First-principles data

[DFT (PBEsol)] CaAuAs (space group P-6m2), +1.5% uniaxial strain along [1-100]: density of states within about 0.2 eV of the Fermi energy = 0.295 states/eV per atom, mean Fermi velocity ⟨v_F⟩ = 4.531 10⁵ m/s, strain energy E_s = 1.377 meV/atom, σ (uniaxial, tension positive) = 1.316 GPa
[DFT (PBEsol)] AgZn2Ga (space group R3m), +1.12% shear strain between [1-100] and [11-20]: density of states within about 0.2 eV of the Fermi energy = 0.275 states/eV per atom, mean Fermi velocity ⟨v_F⟩ = 9.953 10⁵ m/s, strain energy E_s = 0.118 meV/atom, τ = 0.171 GPa
[DFT (PBEsol)] Ag2In (space group C2/c, #15): density of states within about 0.2 eV of the Fermi energy = 0.296 states/eV per atom, Drude plasma energy ħω_p averaged over directions = 7.686 eV, directionally averaged resistivity–mean free path product = 10.28 10⁻¹⁶ Ω m²
[DFT (PBEsol)] IrAg2CuAl4 (space group P3m1): density of states within about 0.2 eV of the Fermi energy = 0.234 states/eV per atom, G_VRH = 40.39 GPa, aggregate Young's modulus Y (VRH) = 110.0 GPa, elastic tensor component C11 = 203.8 GPa, elastic tensor component C12 = 113.2 GPa, elastic tensor component C13 = 90.40 GPa
[HISS] LaYAl2 (space group P4/mmm, #123): density of states within about 0.2 eV of the Fermi energy = 0.332 states/eV per atom, G_VRH = 42.35 GPa, aggregate Young's modulus Y (VRH) = 102.9 GPa, elastic tensor component C11 = 84.49 GPa, elastic tensor component C12 = 48.51 GPa, elastic tensor component C13 = 44.89 GPa
[optB86b-vdW] Cu2MoBr6 (space group R-3, #148), -1.2% isotropic strain within the (0001) plane: density of states within about 0.2 eV of the Fermi energy = 0.487 states/eV per atom, spin polarization P close to the Fermi level = 99.26 %, highest spin moment of any atom = 1.791 μ_B
[r²SCAN-L] purple plague (AuAl2) (space group Fm-3m), +1.2% biaxial strain in the (001) plane: density of states within about 0.2 eV of the Fermi energy = 0.310 states/eV per atom, mean Fermi velocity ⟨v_F⟩ = 10.61 10⁵ m/s, strain energy E_s = 1.732 meV/atom, average in-plane normal stress (+ tensile, − compressive) = 1.329 GPa
[AM05] Sc3Al4Ge2 (space group P-62m): density of states within about 0.2 eV of the Fermi energy = 0.499 states/eV per atom
[N12] TiPd2 (space group I4/mmm, #139): density of states within about 0.2 eV of the Fermi energy = 0.708 states/eV per atom, mean Fermi velocity ⟨v_F⟩ = 3.095 10⁵ m/s
[rMS-RPBEl] YCr2Ga2C (space group P4/mmm, #123): density of states within about 0.2 eV of the Fermi energy = 0.338 states/eV per atom, spin polarization P close to the Fermi level = -10.96 %, highest spin moment of any atom = 1.771 μ_B
[DFT (PBEsol)] SrCu (space group R-3m), -2% uniaxial strain along [0001]: density of states within about 0.2 eV of the Fermi energy = 0.563 states/eV per atom, mean Fermi velocity ⟨v_F⟩ = 4.723 10⁵ m/s, strain energy E_s = 1.297 meV/atom, σ (uniaxial, tension positive) = -0.649 GPa
[SOGGA] Cu3Zn2Al (space group Cmmm, #65): density of states within about 0.2 eV of the Fermi energy = 0.201 states/eV per atom
[MS-B86bl] W3N (space group P6322, #182): density of states within about 0.2 eV of the Fermi energy = 0.512 states/eV per atom
[r2SCAN meta-GGA] BaLa3Pd (space group Pm-3m), on the lattice of BaSr3Pd: density of states within about 0.2 eV of the Fermi energy = 2.280 states/eV per atom
[HSE06 hybrid DFT] CoPtSi (space group F-43m, #216): density of states within about 0.2 eV of the Fermi energy = 0.279 states/eV per atom, mean Fermi velocity ⟨v_F⟩ = 10.15 10⁵ m/s
[rSCAN] Ca2PdAu (space group Amm2): density of states within about 0.2 eV of the Fermi energy = 0.389 states/eV per atom, mean Fermi velocity ⟨v_F⟩ = 5.888 10⁵ m/s
[BEEF-vdW] Pt5Ga (space group C2/m, #12): density of states within about 0.2 eV of the Fermi energy = 0.901 states/eV per atom
[SCAN] V6IrGa (space group Pm-3, #200): density of states within about 0.2 eV of the Fermi energy = 0.845 states/eV per atom
[OFR2] BaNi3 (space group R-3m), -2% uniaxial strain along [0001]: density of states within about 0.2 eV of the Fermi energy = 0.854 states/eV per atom, mean Fermi velocity ⟨v_F⟩ = 2.935 10⁵ m/s, strain energy E_s = 3.530 meV/atom, σ (uniaxial, tension positive) = -2.655 GPa
[HSE06 hybrid DFT] Zr2Bi (space group I4/mmm), on the lattice of Ti2Bi: density of states within about 0.2 eV of the Fermi energy = 0.656 states/eV per atom
[DFT (PBEsol)] Ni6SiAs (space group P4/mmm, #123) (remark: doubtful: the average over energy may be far from the value at the Fermi level itself, and can even change the other way): density of states within about 0.2 eV of the Fermi energy = 0.594 states/eV per atom
[BEEF-vdW] TaNi6Sn (space group P4/mmm, #123), in the unit cell of TaPt6Sn: density of states within about 0.2 eV of the Fermi energy = 0.797 states/eV per atom
[DFT (PBEsol)] WSn (space group P6/mmm): density of states within about 0.2 eV of the Fermi energy = 0.561 states/eV per atom, Drude plasma energy ħω_p averaged over directions = 4.878 eV, ω_p (basal plane) = 4.207 eV, Drude plasma energy ħω_p along the c axis = 5.999 eV, directionally averaged resistivity–mean free path product = 12.30 10⁻¹⁶ Ω m², resistivity–mean free path product in the basal plane = 15.35 10⁻¹⁶ Ω m²
[DFT (PBEsol)] MgAu2Al (space group P4/mmm, #123): density of states within about 0.2 eV of the Fermi energy = 0.259 states/eV per atom, mean Fermi velocity ⟨v_F⟩ = 12.25 10⁵ m/s, G_VRH = 31.88 GPa, aggregate Young's modulus Y (VRH) = 87.61 GPa, elastic tensor component C11 = 182.0 GPa, elastic tensor component C12 = 63.77 GPa
[r²SCAN+D3(BJ)-ATM] CuAg (space group P6/mmm, #191), in the unit cell of CuIn: density of states within about 0.2 eV of the Fermi energy = 0.304 states/eV per atom
[r²SCAN+SOC] ZrNb2C (space group Cmmm, #65): density of states within about 0.2 eV of the Fermi energy = 0.555 states/eV per atom, mean Fermi velocity ⟨v_F⟩ = 3.483 10⁵ m/s
[SCAN] Nb2MoPt (space group P4/mmm, #123): density of states within about 0.2 eV of the Fermi energy = 0.877 states/eV per atom, mean Fermi velocity ⟨v_F⟩ = 4.006 10⁵ m/s
[HSE06 hybrid DFT] ScZn2 (space group P6/mmm), -1% biaxial strain in the (0001) plane: density of states within about 0.2 eV of the Fermi energy = 0.478 states/eV per atom, mean Fermi velocity ⟨v_F⟩ = 6.378 10⁵ m/s, strain energy E_s = 2.278 meV/atom, average in-plane normal stress (+ tensile, − compressive) = -2.250 GPa
[DFT-LDA] GaAl3N3As (space group Cm, #8), at 8 GPa: density of states within about 0.2 eV of the Fermi energy = 0.084 states/eV per atom
[r2SCAN meta-GGA] Si7C (space group P-4m2, #115), +1% isotropic strain within the (001) plane (remark: doubtful: the average over energy may be far from the value at the Fermi level itself, and can even change the other way): density of states within about 0.2 eV of the Fermi energy = 0.024 states/eV per atom
[r²SCAN+SOC] TaPt3 (space group Pm-3m, #221): density of states within about 0.2 eV of the Fermi energy = 1.111 states/eV per atom, mean Fermi velocity ⟨v_F⟩ = 2.506 10⁵ m/s
[DFT (PBEsol)] Ta2CN (space group Cmc21): density of states within about 0.2 eV of the Fermi energy = 0.506 states/eV per atom